When an O atom (bonded to 1 In and 2 Ga; 2.93 Å from the defect) at interstitial H (charge +1; as a hydroxyl; nearest metals Ga at 2.5 Å, In at 2.5 Å, Ga at 2.7 Å, In at 2.7 Å and Ga at 3.0 Å) in a-In-Ga-O (cation ratio In:Ga = 3:1) is calculated with LAK on r2SCAN geometries (remark: such values missed their lab check; a learned potential made the glass; includes a lasting rearrangement of the glass), the quadrupole coupling C_Q of ¹⁷O is 3.91 MHz.
We ran HISS + transition-state theory with a kT/h prefactor on missing O atom near the interface of a HfO$_2$ film on Ge(001) (0.4 Å into the amorphous HfO2 from interface 1, the upper (001) face of Ge against HfO2, total charge +2, reaction: H in the O vacancy + H on a nearby anion → the vacancy + H2) (remark: one path at one site in one model; the vacancy has moved by the end; not checked against measurements) and found that its log10 of the zero-point-corrected reverse rate per second (at 125 °C) is 3.2 and its log10 of the zero-point-corrected reverse rate per second (at 400 °C) is 7.4.
When Br-for-OH exchanged GaN(10-10) at 4.1 per nm², with one OH on each top Ga and one H on each top N before the exchange (lateral cell area of 0.99 nm²) is calculated with r2SCAN+rVV10, the mean Bader charge (added Br bonded to 1 Ga) is -0.55 e and the mean Br-Ga bond length (added Br bonded to 1 Ga) is 2.318 Å.
When HfO$_2$ with the monoclinic P21/c structure, Ba acceptors on 6.25% of the cation sublattice, O-site vacancies (3.12%) providing charge compensation (ε$_{xx}$ = ε$_{yy}$ = 0% referred to the polar phase's (111) plane, this phase's own lowest-energy orientation, one SQS realization, Hf$_{30}$Ba$_2$O$_{62}$) is calculated with r2SCAN+rVV10 (remark: the monoclinic phase is strongly distorted), the mean Bader charge of Ba is 1.55 e, the mean Bader charge of Hf is 2.72 e and the mean Bader charge of O is -1.36 e.
When the In-vacancy pair (In$_\text{Zn}$–V$_\text{O}$) in zinc oxide (net magnetization 1 μB (q = +2), 0 μB (q = +1)) is calculated with HSE06 hybrid DFT (remark: one charge is never the lowest (negative U); the pair isn't bound at some charges), the mass-weighted displacement ΔQ between the charge states (+2/+1) is 4.86 amu^½ Å and the largest displacement of an atom between the charge states (+2/+1) is 0.30 Å.
When the metathesis reaction MoOF$_4$ + BCl$_3$ → MoOClF$_3$ + BCl$_2$F in the gas phase is calculated with PBE0-D3(BJ)//ωB97X-D3(BJ) (remark: not checked against measurements), the reaction enthalpy at 298 K is -41.9 kJ/mol.
We ran r2SCAN with a full core hole on an O atom (of a hydroxyl; neighbours In at 2.18 Å (which has 6 O), In at 2.21 Å (6 O), In at 2.44 Å (6 O); H at 0.994 Å; 0.99 Å from the defect) at interstitial H (charge +1; as a hydroxyl; nearest metals Zn at 2.2 Å, In at 2.4 Å, In at 2.6 Å, Ga at 2.6 Å and In at 2.9 Å) in amorphous indium gallium zinc oxide with an atomic ratio of In:Ga:Zn = 3:1:1 (1 eV line broadening, absolute energy scale set by the measured peak of ZnO) (remark: such values missed their lab check; a learned potential made the glass) and found that its onset of the O K-edge absorption (where the cross-section reaches 0.25 Mb) is 533.17 eV, its centroid of the O K-edge absorption (over 528 to 548 eV) is 539.43 eV, its peak energy of the O K-edge absorption (1st of 3 peaks) is 534.6 eV, its peak energy of the O K-edge absorption (2nd of 3 peaks) is 538.9 eV and its peak energy of the O K-edge absorption (3rd of 3 peaks) is 546.1 eV.
We ran r2SCAN meta-GGA on an O atom (bonded to 5 Zn; 3.34 Å from the defect) at interstitial H (charge +1; as a hydroxyl; nearest metals Zn at 2.3 Å, Zn at 2.4 Å, In at 2.5 Å, Zn at 2.5 Å and Zn at 2.6 Å) in a-In-Zn-O (cation ratio In:Zn = 1:2) (remark: not checked against measurements; a learned potential made the glass; without the cell's charged background, about 0.2 eV higher per unit of positive charge; with the core hole its sign may differ) and found that its initial-state O 1s binding-energy shift (relative to its element's mean in the defect-free film) is 0.07 eV and its initial-state O 1s binding-energy shift (relative to the same atom without the defect) is 0.14 eV.
We ran r2SCAN meta-GGA on Pd2Al3 (space group P-3m1) (D513 structure, in tension along [2-1-10], other stresses relaxed) and found that its Young's modulus (at small strain) is 190 GPa.
We ran r2SCAN on r2SCAN+rVV10 geometries on the reaction Hf-O + H2 → Hf-H + H-O of one molecule with one Hf-O bond in amorphous La2Hf2O7 (at one 1.98 Å bond picked for a low transition state, with the attacked Hf bonded to 6 O, and the leaving O to 1 Hf and 2 La at angles of 106° and 128° to the bond) (remark: barely checked against measurements; a learned potential made the glass; other bonds change too; probably about 0.2 eV too low, to judge by coupled cluster on molecules; the search is unsure in glasses with a metal; the attacked bond doesn't fully break; the energy may include a settling of the glass) and found that its transition-state energy (relative to the free gas and the empty glass) is 1.02 eV.
We ran r2SCAN meta-GGA on an O atom (bonded to 2 Ga and 1 Zn; 3.20 Å from the defect) at an O vacancy holding one H (charge +1; as H on metal; the missing O was bonded to 1 In, 2 Ga and 1 Zn; nearest metals Ga at 1.8 Å, Zn at 2.1 Å, Ga at 2.3 Å, In at 2.4 Å and Ga at 3.5 Å) in amorphous In-Ga-Zn oxide (In:Ga:Zn = 1:4:1) (remark: such values missed their lab check; a learned potential made the glass) and found that its quadrupole coupling C_Q of ¹⁷O is 4.23 MHz and its field-gradient asymmetry η is 0.73.
We ran HISS on S on Si's site near the interface of SiO2 on Si0.75Ge0.25(001) strained to Si (d$_{int}$ = 3.9 Å (in Si$_{0.75}$Ge$_{0.25}$, from interface #1)) (remark: one site in one model; shallow levels aren't counted) and found that its stable charge with the Fermi level at the VBM of Si0.75Ge0.25 is 2 e and its stable charge with the Fermi level at the CBM of Si0.75Ge0.25 is 0.00 e.
When the recoil ejection of F from the surface of reconstruction of clean monoclinic HfO$_2$(001) in which 2 F were then put in place of O at 8.5 per nm² (16.88 eV F recoil perpendicular to and away from the surface, site 2.54 Å below the outermost atom, 3 F–Hf surface bonds, cell area 1.06 nm², 0 K, one run) is calculated with r2SCAN molecular dynamics, the magnetic moment within the F's atomic spheres (at 45.11 fs) is 0.36 μB, the magnetic moment within the F's atomic spheres (at 58.26 fs) is 0.41 μB, the magnetic moment within the F's atomic spheres (at 72.76 fs) is 0.43 μB and the magnetic moment within the F's atomic spheres (at 88.09 fs) is 0.49 μB.
We ran r2SCAN meta-GGA on S-substituted InSb (F-43m, 1.56% S occupancy on the Sb site, 2.3×10²⁰ cm⁻³) (periodically arranged neutral impurities, cell dimensions from r2SCAN+rVV10 for the undoped crystal, no spin-orbit interaction) (remark: not checked against measurements; the band is ill-defined at some k-points) and found that its band velocity relative to the undoped band's (corrected for the array's band folding, at the Fermi surface) is 0.99, its spectral weight kept by the unfolded band (at the Fermi surface) is 94 %, its share of the band on S (at the Fermi surface) is 1.2 % and its share of the band on the replaced atom before doping (at the Fermi surface) is 0.7 %.
When the metathesis reaction ZrHCl$_3$ + SiH$_4$ → ZrH$_2$Cl$_2$ + SiH$_3$Cl in the gas phase is calculated with ωB97M-V//ωB97X-D3(BJ) (remark: not checked against measurements; the saddle lies below the separated products), the activation enthalpy at 298 K (from separated reactants, singlet path) is 97.1 kJ/mol.
When F on O's site next to Y on Hf's site in HfZrO4 (space group Pc) (an ordered alloy, in its lowest form at each charge) is calculated with r2SCAN meta-GGA (remark: not checked against measurements), the lowest principal value of the elastic dipole (positive if it expands the crystal) (charge 0) is 6.5 eV, the middle principal value of the elastic dipole (positive if it expands the crystal) (charge 0) is 8.8 eV and the highest principal value of the elastic dipole (positive if it expands the crystal) (charge 0) is 12.6 eV.
We ran r2SCAN meta-GGA on an O atom (bonded to 2 In and 2 Zn; 3.98 Å from the defect) at interstitial H (charge -1; as a hydroxyl; nearest metals Zn at 2.2 Å, Ga at 2.2 Å, In at 2.7 Å, Zn at 2.8 Å and Ga at 3.1 Å) in amorphous indium gallium zinc oxide with an atomic ratio of In:Ga:Zn = 1:2:1 (remark: not checked against measurements; a learned potential made the glass; metals trap two of the electrons, and in HSE06 such forms are almost never as stable as charge +1; without the cell's charged background, about 0.2 eV higher per unit of positive charge; with the core hole its sign may differ) and found that its initial-state O 1s binding-energy shift (relative to its element's mean in the defect-free film) is 0.16 eV and its initial-state O 1s binding-energy shift (relative to the same atom without the defect) is 0.25 eV.
When the elementary step AlH(CH$_3$)$_2$* → AlH(CH$_3$)* + CH$_3$* on Al$_3$Sc(111) (Al/Sc termination) precovered with 8.6 Cl per nm² (simulation cell of 1.16 nm² in the surface plane) is calculated with rev-vdW-DF2, the Al-C distance in the transition state (breaking bond) is 2.67 Å, the magnitude of the transition state's imaginary frequency (rigid slab) is 99 cm-1 and the zero-point correction to the forward barrier is 0.03 eV.
We ran DFT (PBEsol) on Ti-decorated Σ3 (112)[1-10] coherent twin boundary of bcc W (solute coverage 1.36 atoms/nm²) (remark: the same calculation in r2SCAN missed its lab check; the solute's site lies off the boundary plane) and found that its segregation energy from its most stable site in bulk W (negative if bound) (most stable site) is 0.20 eV.
We ran DFT (PBEsol) on the band of the Si-Cl stretch of Cl bonded to Si (one mode per cell) at the reacting site after the step O-SiMe3* + SiH2Cl2 → O-SiH2Cl* + SiMe3Cl (earlier: SiMe3(NMe2) binds at O-H and loses NMe2 as HNMe2) on OH-terminated α-cristobalite SiO$_2$(101) with 4.9 single Si-OH groups per nm² (lateral cell size 1.6 nm²) (remark: such values missed their lab check in r2SCAN+rVV10; the product may have lower forms) and found that its harmonic wavenumber is 512 cm-1.
We ran DD-PBE0 on HSE06 geometries on an Ir dopant on a Sn site (Ir$_\text{Sn}$) in rutile tin dioxide (charge +1, spin 1, about D2h symmetry, nucleus: O with 1 Ir at 1.94 Å and 2 Sn at 2.15 Å, 1.94 Å from the atom with the most spin, mean of 2 alike) and found that its isotropic ¹⁷O hyperfine coupling a is -4.89 MHz, its axial ¹⁷O hyperfine coupling b (A∥ = a + 2b) is -8.42 MHz, its quadrupole coupling eQVzz/h of ¹⁷O is 5.97 MHz and its net spin on the atom (in its Voronoi cell) is 0.151 electrons.
We ran RPBE//r2SCAN+rVV10 on a neutral Sn atom on Ge's site in clean adatom-covered Ge(111)-(2×2) surface (1.66 nm² slab cell) (remark: r2SCAN+rVV10 missed its lab check) and found that its segregation energy from the sixth atomic layer to an adatom's place (negative if favourable) is -0.68 eV, its segregation energy from the sixth atomic layer to the top atomic layer (a site that bears an adatom) (negative if favourable) is -0.29 eV, its segregation energy from the sixth atomic layer to the top atomic layer (a threefold site) (negative if favourable) is -0.28 eV, its segregation energy from the sixth atomic layer to the second atomic layer (negative if favourable) is -0.26 eV and its segregation energy from the sixth atomic layer to the third atomic layer (negative if favourable) is -0.10 eV.
When cluster of 4 Fe atoms on freestanding single-layer MoS$_2$ with one S vacancy per 16 top-layer S sites (lowest-energy 3D or upright configuration) is calculated with r2SCAN+rVV10, the shortest Fe-Fe distance within the cluster is 2.31 Å, the shortest distance to a surface S atom is 2.28 Å, the net Bader charge on the cluster is 1.22 e, the net Hirshfeld spin moment on the cluster is 12.0 μB and the adhesion energy against the free cluster frozen in this shape (positive if bound) is 5.95 eV.
We ran LAK on r2SCAN geometries on an O atom (bonded to 2 Ga and 1 Zn; 3.07 Å from the defect) at an O vacancy holding one H (charge +1; as H on metal; the missing O was bonded to 1 Ga and 2 Zn; nearest metals Ga at 1.8 Å, Zn at 1.9 Å, Zn at 2.6 Å, Zn at 3.4 Å and Ga at 3.4 Å) in a-Ga-Zn-O (cation ratio Ga:Zn = 1:2) (remark: such values missed their lab check; a learned potential made the glass) and found that its quadrupole coupling C_Q of ¹⁷O is 4.13 MHz.